PBEsol ΔSCF on r2SCAN+rVV10 geometries run on adsorbate-free Rh(111), surface Rh atom (bonded to 9 Rh, and to 2 C of the adsorbate; 0.2 Å above the adsorbate-free surface's top heavy atom) beside intact adsorbed Pt(MeCp)Me3, at a coverage of 1.01/nm² (remark: its lab check passed, but had no case like this; partly dissociated, with a bond stretched by over 18%) finished: Rh 3d5/2 core-level binding energy relative to E_F (calibrated against one experimental peak) = 307.20 eV, Rh 3d5/2 core-level shift with respect to the substrate line = -0.02 eV